Simulation summary

Calculations on LiMgPd2In2 (P-3m1) with r²SCAN yield an interband ε2 at 0.5 eV of 21, an interband ε2 at 0.75 eV of 20, an interband ε2 at 1 eV of 35, an interband ε2 at 1.25 eV of 37, an interband ε2 at 1.5 eV of 18 and an interband ε2 at 2 eV of 7.2.
Calculations on Pt3La4Si (Pmm2) with r²SCAN yield an interband ε2 at 0.5 eV of 42, an interband ε2 at 0.75 eV of 33, an interband ε2 at 1 eV of 28, an interband ε2 at 1.25 eV of 25, an interband ε2 at 1.5 eV of 22 and an interband ε2 at 2 eV of 14.
Calculations on Pd5Ag5Au2 (C2/m) with r²SCAN yield an interband ε2 at 0.5 eV of 54, an interband ε2 at 0.75 eV of 28, an interband ε2 at 1 eV of 25, an interband ε2 at 1.25 eV of 23, an interband ε2 at 1.5 eV of 20 and an interband ε2 at 2 eV of 16.
Calculations on Pt2RuLa5 (C2/m) with r²SCAN yield an interband ε2 at 3 eV of 11 and an interband ε2 at 5 eV of 6.1.
With r²SCAN, we obtain for HfYLa2P4 (P2/m) an interband ε2 at 3 eV of 9.7 and an interband ε2 at 5 eV of 9.6.
With r²SCAN, we obtain for HfPt12Sn3 (P4/mmm) an interband ε2 at 0.5 eV of 16, an interband ε2 at 0.75 eV of 19, an interband ε2 at 1 eV of 23, an interband ε2 at 1.25 eV of 31, an interband ε2 at 1.5 eV of 30 and an interband ε2 at 2 eV of 39.
With r²SCAN, we obtain for SnAg6Mg2 (C2/m) an interband ε2 at 0.5 eV of 76, an interband ε2 at 0.75 eV of 58, an interband ε2 at 1 eV of 38, an interband ε2 at 1.25 eV of 32, an interband ε2 at 1.5 eV of 22 and an interband ε2 at 2 eV of 19.
Calculations on Pt2TiCa (P4/mmm) with r²SCAN yield an interband ε2 at 0.5 eV of 24, an interband ε2 at 0.75 eV of 47, an interband ε2 at 1 eV of 48, an interband ε2 at 1.25 eV of 23, an interband ε2 at 1.5 eV of 13 and an interband ε2 at 2 eV of 18.
Calculations on Sn2AuAgSe4 (Fmm2) with r²SCAN+rVV10 yield an interband ε2 at 3 eV of 7.3 and an interband ε2 at 5 eV of 8.0.
With r²SCAN, we obtain for Re24Hf5 (I-43m) an interband ε2 at 3 eV of 27 and an interband ε2 at 5 eV of 16.
With r²SCAN, we obtain for Al17La2 (R-3m) an interband ε2 at 3 eV of 13 and an interband ε2 at 5 eV of 3.8.
With r²SCAN, we obtain for Al5Ga (Cmmm) an interband ε2 at 3 eV of 6.9 and an interband ε2 at 5 eV of 1.3.